Zn2RhBa3 (Pnma)
functional: DFT (r2SCAN)
V/N: 34.3 Å^3/atom

AgSbSiO5 (C2/c)
functional: r²SCAN0
V/N: 11.9 Å^3/atom